DFT results

With DFT-r2SCAN, we obtain for AgGaCr4Se8 (space group F-43m) a bulk modulus of 74 GPa.
With r2SCAN+rVV10, we obtain for Cs4HBr2Cl (space group P2/m) a distance to the next valence band of 1.69 eV.
With r2SCAN+rVV10, we obtain for Cs2LiGaAs2 (space group Ibam) a volume of 28.6 Å³ per atom.
Calculations on Sr2FeRh2 (space group C2/c) with DFT-r2SCAN yield a volume of 22.9 Å³ per atom.
With DFT-r2SCAN, we obtain for Nb3Mo3AlSn (space group R3) a colour CIELAB (L*) of 80, a colour CIELAB (a*) of 1, a colour CIELAB (b*) of -2 and a colour CIELAB (C*) of 2.
Calculations on Sc6As3P2S (space group C2/m) with DFT-r2SCAN yield a shear modulus of 68.2 GPa, a Young's modulus of 166 GPa, a Poisson ratio of 0.22, a density of 4.18 g/cm³, a hydrostatic bulk modulus of 97.6 GPa and a universal anisotropy index of 0.28.
With DFT-r2SCAN, we obtain for Y3Ga2Al (space group Pnma) a volume of 24.3 Å³ per atom.
With r2SCAN+rVV10, we obtain for La6GeAs2S3 (space group C2/m) a band centre from the Fermi level (filled shells, Ge 4p) of -1.25 eV, an electrons per atom (filled shells, As 4s) of 1.5, a band centre from the Fermi level (filled shells, As 4s) of -10.41 eV, an electrons per atom (filled shells, As 4p) of 3.7, a band centre from the Fermi level (filled shells, As 4p) of -2.44 eV and an electrons per atom (filled shells, S 3p) of 4.6.
Calculations on Zr2Rh5Sn (space group Pbam) with DFT-r2SCAN yield a bulk modulus of 206 GPa.
Calculations on Ba2RhTaO6 (space group P63/mmc) with DFT-r2SCAN yield a bulk over shear modulus of 1.93, a longitudinal sound speed of 5.77 km/s, a transverse sound speed of 3.19 km/s, a mean sound speed of 3.56 km/s, a Debye temperature of 442 K and a minimum lattice thermal conductivity of 1.2 W/(m K).
Calculations on BaAu2P (space group I-4m2) with r2SCAN+rVV10 yield a permittivity at 633 nm (ε1) of 8.6 and a permittivity at 633 nm (ε2) of 4.3.
With DFT-HSE06, we obtain for AgCo2F6 (space group P-1) a sizes of the largest moments within atomic spheres (Co) of 2.64 μB and a sizes of the largest moments within atomic spheres (Ag) of 0.58 μB.
With DFT-HSE06, we obtain for Ag2Si2O5 (space group Pbcn) a calculated band gap of 2.86 eV.
Calculations on Na2HfSe2S (space group C2/m) with DFT-r2SCAN yield a nearest neighbours (Hf–S) of 2.56 Å, a nearest neighbours (Hf–Se) of 2.68 Å, a nearest neighbours (Na–S) of 2.82 Å and a nearest neighbours (Na–Se) of 2.89 Å.
With DFT-r2SCAN, we obtain for La2Pd4GaGe3 (space group P-4m2) a permittivity at 633 nm (ε1) of -4.7 and a permittivity at 633 nm (ε2) of 13.
Calculations on tetragonal EuTiO3 with DFT-r2SCAN yield a field gradient Vzz (Eu) of -10.4 ×10²¹ V/m², a field gradient's asymmetry (Eu) of 0.00, a quadrupole coupling size (Eu) of 226 MHz, a highest NQR line (Eu) of 67.9 MHz, a field gradient Vzz (Ti) of 0.15 ×10²¹ V/m² and a field gradient's asymmetry (Ti) of 0.00.